Computed values

| Compound | System | Functional | Remark | Reverse barrier (from the adsorbed products) [eV] |
|---|---|---|---|---|
| chlorine-passivated silicon (001) surface with 2×1 periodicity | reaction Ge2H6(g) + Cl* → GeH3* + GeH3Cl(g) (exchange with a surface group; the two bonds swap partners) at a surface Si atom, A = 2.36 nm² per surface cell | ωB97M-V//r2SCAN+rVV10 | not checked against measurements; other bonds change too; the product isn't quite the equation's | 0.74 |